An In atom (neighbours O at 2.05, 2.08, 2.11, 2.12 and 2.24 Å; nearest metal Ga at 3.15 Å) in amorphous In-Ga oxide (In:Ga = 3:1) (defect-free, quenched sample 7) was studied in r2SCAN (remark: not checked against measurements; a learned potential made the glass), where its initial-state In 1s core-level binding energy shift relative to the In average in the defect-free film equals -0.20 eV.

Within r2SCAN, an O atom (bonded to 3 Ga; 2.72 Å from the defect) at an O vacancy holding two H (charge +2; as one H on metal and a hydroxyl; the missing O was bonded to 3 Ga; nearest metals Ga at 1.8 Å, Ga at 1.9 Å, Ga at 2.3 Å, Ga at 3.0 Å and Ga at 3.7 Å) in non-crystalline Ga₂O₃ (remark: not checked against measurements; a learned potential made the glass; without the cell's charged background, about 0.2 eV higher per unit of positive charge; with the core hole its sign may differ) is found to have an initial-state O 1s core-level binding energy shift relative to the O average in the defect-free film of 0.45 eV and a defect-induced initial-state shift in the O 1s binding energy of the same atom of 0.09 eV.

A C-for-Al substitution adjacent to a Zr-for-Al substitution in α-alumina (charge +1, spin 1/2, about C3 symmetry, nucleus: Zr with 6 O at 2.00 to 2.10 Å, part of the defect, 3.07 Å from the atom with the most spin) was studied in HSE06 (remark: this charge is never the stable one; the isotropic part lacks core polarization), where its anisotropic component (A∥ − A_iso)/2 of the ⁹¹Zr hyperfine tensor equals -0.44 MHz.

Within r2SCAN molecular dynamics, a recoiling Al atom in AlSb in F-43m (bonded to 4 Sb, 144-atom cell at 0 K, kicked along [-1 0.15 0.55], 46° from pointing at a bonded neighbour, on a line that passes 1.2 Å from the Sb atom 5.0 Å ahead, one trajectory after a recoil of 20.6 eV) is found to have a PE at 3.72 fs, referenced to the perfect lattice of 0.75 eV, a PE at 5.62 fs, referenced to the perfect lattice of 1.60 eV, a PE at 7.56 fs, referenced to the perfect lattice of 2.65 eV, a PE at 10.59 fs, referenced to the perfect lattice of 4.14 eV, a PE at 15.88 fs, referenced to the perfect lattice of 4.62 eV and a PE at 24.41 fs, referenced to the perfect lattice of 4.92 eV.

The removal of one surface atom as TiF4(g) on fluorinated anatase TiO2(101), with 5.2 terminal F and 5.2 bridging F per nm², after adsorbing 1.7 HF per nm² (cell area 1.16 nm²) was studied in r2SCAN+rVV10 (remark: not checked against measurements; a rebuilt layer, which a real surface needn't reach; an upper bound), where its energy cost of removal at the easiest site found, with any ligands abstracted from the surface equals 1.66 eV.

the Hf_Si defect near the polar-face SiO₂/4H-SiC interface (2.5 Å into the amorphous SiO2 from interface 2, the C face, (000-1), of 4H-SiC against SiO2, at a site bonded to 1 C + 3 O) was studied in HSE06 (remark: one site in one model; its rebonding leaves an atom further out short of a bond), where its net spin polarization N↑ − N↓ in charge state -1 equals 1 μB, its shortest bond length of the Hf atom, to O, charge state -1 equals 1.893 Å, its partial charge of the hafnium atom from intrinsic atomic orbitals, charge state -1 equals 1.63 e and its Hirshfeld spin population of the most spin-polarized atom, C, charge state -1 equals 0.58 μB.

Within r2SCAN+rVV10, a t-Hf₀.₅Zr₀.₅O₂ (112) slab in vacuum (P42/nmc, 8 cation layers) (Miller indices referred to a 3.6 × 3.6 × 5.2 Å cell, alternating Hf and Zr planes, 2 H₂O adsorbed per 37 Å² cell on each surface) (remark: not checked against measurements; it may have no barrier to the lower form; only metastable) is found to have a surface stress perpendicular to the 5.06 Å cell edge (tensile positive) of 4.02 N/m and an abs. shear surface stress (along the 5.06 Å cell axis) of 0.41 N/m.

An O atom (neighbours In at 2.05 Å (which has 4 O), In at 2.09 Å (5 O), In at 2.10 Å (6 O); 2.91 Å from the defect) at an O vacancy (charge 0; the missing O was bonded to 4 In; nearest metals In at 1.9 Å, In at 2.1 Å, In at 2.3 Å, In at 2.8 Å and In at 3.9 Å) in non-crystalline In₂O₃ (1 eV smearing, energy calibration from the experimental ZnO peak position) was studied in r2SCAN with half a core hole (remark: not checked against measurements; a learned potential made the glass; the structure isn't a minimum in HSE06; it may ionize in a larger cell), where its σ_peak (O K-edge absorption, 1st of 2 peaks) equals 0.94 Mb and its absolute height of the 2nd of 2 peaks in the oxygen K-edge absorption spectrum equals 0.88 Mb.

a substitutional fluorine impurity (F_O) in an amorphous oxide of Ga and Zn in the atomic ratio 5:1 (O site originally coordinated by two Ga (1.90, 1.92 Å) and two Zn (2.01, 2.12 Å), Fermi level at the CBM, relative to ½F₂ and ½O₂) was studied in HISS (remark: a learned potential made the glass; not checked against measurements; one site in one model; includes a lasting rearrangement of the glass), where its charged-state formation energy (q = +1) equals -0.13 eV.

Within PBEsol, Eu-doped monoclinic HfO₂ (P21/c) with Eu on 18.8% of cation sites and charge-compensating vacancies on 4.69% of O sites (cell and ions relaxed to zero stress, single Hf₂₆Eu₆O₆₁ SQS cell) is found to have a mean static relative permittivity at constant strain of 18.0, an ε_min^S (static, smallest principal value) of 15.9, an intermediate principal value of the clamped static dielectric tensor of 18.6 and an ε_max^S (static, largest principal value) of 19.6.

a single Au adatom on bare NiAl(110) was studied in transition-state theory on RPBE with r2SCAN+rVV10's prefactor (remark: the same calculation in r2SCAN+rVV10 missed its lab check on barriers), where its surface-diffusion hop rate per path, lowest-barrier direction, 25 °C equals 1.3e+08 s⁻¹, its surface-diffusion hop rate per path, lowest-barrier direction, 100 °C equals 7.9e+08 s⁻¹, its surface-diffusion hop rate per path, lowest-barrier direction, 250 °C equals 6.5e+09 s⁻¹ and its surface-diffusion hop rate per path, lowest-barrier direction, 400 °C equals 2.1e+10 s⁻¹.

A H-for-O substitution in monoclinic zirconia in P2₁/c, No. 14 (O_3c site, defect charge -1, N_def = 1×10²⁰ cm⁻³, scattering by carriers omitted) was studied in PBEsol (partly with r2SCAN force constants) + T-matrix and Boltzmann transport (remark: the same calculation in r2SCAN missed its lab check on dopants that give free carriers; the defect's scattering is probably a little low; the change in the bonds probably reaches beyond the atoms calculated; the host's anharmonic force constants fit less well than usual; rough, as an atom is too loosely held to be harmonic; sensitive to a small gap between the defect's levels), where its average phonon-defect scattering rate at 1.5 THz equals 2.8 ns⁻¹, its average phonon-defect scattering rate at 2 THz equals 9.7 ns⁻¹, its average phonon-defect scattering rate at 3 THz equals 88 ns⁻¹, its average phonon-defect scattering rate at 4 THz equals 110 ns⁻¹, its average phonon-defect scattering rate at 6 THz equals 110 ns⁻¹ and its average phonon-defect scattering rate at 8 THz equals 110 ns⁻¹.

Within ωB97M(2) with measured sublimation enthalpies and rev-vdW-DF2's formation energy of the solid, the reaction Ru(chd)(CO)3(g) + Al(CH3)3(g) → RuAl(s) + C6H6(g) + 1/4 C2H4(g) + 3 CO(g) + 5/2 CH4(g) (chd: 1,3-cyclohexadiene) (remark: the same calculation in ωB97M-V missed its lab check) is found to have an enthalpy of reaction at 298 K of -0.43 eV.

Within r2SCAN+rVV10, polar o-ZrO₂ with 3.12% of the cations replaced by Zn and 1.56% of the O sites left vacant as compensation ((111)-oriented film at 0% epitaxial strain, biaxial, one Zr₃₁ZnO₆₃ special quasirandom structure, uniform switching in which polar layers become spacers and vice versa) (remark: not checked against measurements) is found to have a polarisation switching barrier of 40.3 meV per formula unit, an energy difference between the reversed and initial states at fixed dopant positions of 18.8 meV per formula unit, a half the switched polarization along c of 49.8 μC cm⁻² and an out-of-plane spontaneous polarization of 29.1 μC cm⁻².

Within PBEsol, N on S's site in 2H-MoS2 in P63/mmc (2H polytype, at the measured lattice, charge -1, C3v symmetry, local vibrational mode: the highest of 3) is found to have a harmonic vibrational wavenumber of 572 cm^-1.

polar o-ZrO₂ with 6.25% of the cations replaced by Ca and 3.12% of the O sites left vacant as compensation ((001) film, 0% biaxial strain, one Zr₃₀Ca₂O₆₂ SQS) was studied in PBEsol (remark: not checked against measurements; the polar phase is strongly distorted), where its computed E_g (counting any defect levels) equals 3.72 eV.

niobium trialuminide in I4/mmm, No. 139 (D0₂₂, uniaxial deformation normal to (001) with the transverse lattice clamped) was studied in r2SCAN, where its ρv² of the slowest elastic wave at 12% elongation equals 48.7 GPa and its ρv² of the slowest elastic wave at 15% elongation equals 40.0 GPa.

Within r2SCAN-D4//ωB97X-D3(BJ), the gas-phase exchange reaction of (TMEDA)CoCl₂ with AlH(CH₃)₂ yielding (TMEDA)CoHCl and Al(CH₃)₂Cl (tmeda: tetramethylethylenediamine) (remark: not checked against measurements) is found to have a ΔH_rxn at 298 K of 3.7 kJ mol⁻¹.

Within ωB97M-V/SMD//B3LYP-D4, the aqueous reaction in which H₂O₂ combined with HCl oxidizes the silicon–silicon bond of SiH₂F-SiH₃ (a molecular model of silicon) (1 mol dm⁻³ preassociated etchant, 3 further water molecules treated explicitly, oxidation in one elementary step) (remark: this method missed its lab check) is found to have a Gibbs free energy barrier at 25 °C (largest rise from the reactants or any preceding minimum) of 93.5 kJ mol⁻¹ and a log10 k (Eyring, per bond, k in s⁻¹, 25 °C, 1 M preassociated etchant) of -3.6.

Within ωB97M-V/C-PCM//B3LYP-D4, the aqueous cleavage of the Ti-N bond of Ti(OH)3-NHTi(OH)3 (a cluster model of the oxidised surface of a nitride of Ti) by oxalic acid (3 further explicit waters, etchant at 1 mol/L, a path on which the metal first binds the new group) (remark: this method missed its lab check; the change with temperature is unreliable; the metal has fewer neighbors than in many solids, so may react far more easily than its film; the metal may hold too few waters; ωB97M-V's barriers on metals are below measured ones; forms with a further bridge, which can be much lower, were left out) is found to have a log10 of the per-bond transition state theory rate in s⁻¹ at 80 °C in 1 M etchant of 6.1.

gaseous Ru(allyl)Br(CO)3 (name: (allyl)bromotricarbonylruthenium) was studied in binary-encounter-Bethe (BEB) theory on G0W0 levels//ωB97X-D3(BJ) (remark: not checked against measurements), where its total electron-impact ionization cross section at the peak equals 27.0 Å² and its electron kinetic energy at the ionisation cross-section peak (E_peak) equals 76 eV.

Within ωB97X-D3(BJ), the gas-phase protolysis Si(OCH3)4 + CH3SH → Si(OCH3)3(SCH3) + CH3OH is found to have a reacting Si-O bond length in reactant 1 of 1.63 Å, a first-reactant Mayer bond order for the Si–O bond that undergoes reaction of 1.21, a Si partial charge in the first reactant (Hirshfeld scheme) of 0.55 e, a reacting H-S bond distance in reactant 2 of 1.34 Å and a H–S Mayer bond order in the second reactant (reacting bond) of 0.98.

Within PBEsol on rescaled r2SCAN geometries, decohesion between adjacent (100) planes in hafnium oxide in Pca2₁, No. 29 (polar orthorhombic structure, axes b < c < a, cut between atomic planes 0.17 Å apart, with O outermost on both sides) (remark: not checked against measurements; may depend on the slab's thickness; not fully relaxed) is found to have a work of cleavage into two relaxed (1×1) surfaces of 3.29 J/m2.

Within r2SCAN, RuSi in Pm-3m (in compression along [100], other stresses relaxed) (remark: past the first instability in r2SCAN) is found to have a stiffness of the softest long-wavelength acoustic mode at 12% compressive strain of 57.0 GPa and a stiffness of the softest long-wavelength acoustic mode at 14% compressive strain of -59.3 GPa.